DFT results

Within r²SCAN, orthorhombic ordered In0.8Al0.2P0.8Sb0.2 [Imm2, No. 44] is found to have a unit-cell parameter a of 4.202 angstrom, a unit cell dimension b of 4.203 angstrom, a c lattice constant of 29.68 angstrom, a ρ of 4.636 g/cm³, a mean nearest-neighbor separation of 2.543 angstrom and a shortest center-to-vertex distance in the Sb coordination polyhedron of 2.758 angstrom.

trigonal NbMo2S3Se3 [P3m1, No. 156] was studied in r2SCAN+D3(BJ), where its mean density of states in a window of roughly ±0.2 eV centred on E_F equals 0.303 states/eV per atom.